compound & symmetry & case & method & remark & binding energy of interstitial B to the vacancy (positive if they attract, without zero-point energy) [eV] & binding energy of interstitial B to the vacancy (positive if they attract, with zero-point energy) [eV] \\
\hline
tetragonal RuO2 (ruthenia) & P42/mnm, #136 & B bound to the Ru vacancy, B next to 3 O & r²SCAN & not checked against measurements; run without spin, though r2SCAN would give the crystal moments & 2.86 & 2.85 \\